| crystal | system | functional | remark | result |
|---|---|---|---|---|
| amorphous In-Ga-Zn-O (In:Ga:Zn = 2:1:3) | Zn atom (bonded to 4 O; 3.17 Å from the defect) at an O vacancy with one H 2.6 Å away (charge -1; as H on metal; the missing O was bonded to 3 In and 1 Zn; the metals nearest to the vacant site are In at 1.8 Å, Zn at 2.3 Å, In at 2.3 Å, In at 2.6 Å and Zn at 2.8 Å) | DFT-r2SCAN | not checked against measurements; a learned potential made the glass; it may ionize in a larger cell; metals trap two of the electrons, and in HSE06 such forms are almost never as stable as charge +1; without the cell's charged background, about 0.2 eV higher per unit of positive charge; with the core hole its sign may differ | initial-state ΔBE(Zn 1s) vs. the Zn mean in the defect-free film 0.13 eV; initial-state Zn 1s core-level binding energy shift relative to the same atom in the defect-free structure 0.26 eV |
| polar orthorhombic (Pca21) ZrO2 with Ti on 12.5% of the cation sites | (111) film at +2% biaxial strain, one quasi-random Zr28Ti4O64 cell, lowest unconstrained path found for polarization reversal in 32 formula units | HSE06 on r²SCAN+rVV10 geometries | not checked against measurements; the polar phase is strongly distorted | barrier height for polarization switching 4.5 meV per formula unit |
| Ge(100)(2×1) with two H atoms per dimer (one on each Ge) | etch step (*Ge)GeCl3 → *GeCl + GeCl2(g) (GeCl2 leaving; once the site has reacted with 2 HCl), computational cell spanning 1.28 nm² in the surface plane | HSE06-D3(BJ)//r²SCAN+rVV10 | r2SCAN+rVV10 missed its lab check on barriers; may include the relief of strain in an etched pit | E(TS) − E(adsorbed products) 0.32 eV |
| borophosphosilicate glass with three B and two P to 14 Si (modelled as Si28B6P4O75) | reaction Si-O + H2S → Si-SH + H-O of one molecule with one Si-O bond, lowest found in a search over such bonds | r²SCAN+rVV10 | barely checked against measurements; the glass is a bond-switching model; probably about 0.2 eV too low, to judge by coupled cluster on molecules; includes a lasting rearrangement of the glass | relative TS energy ΔE_TS (w.r.t. the gas-phase reactant and guest-free glass) 0.98 eV |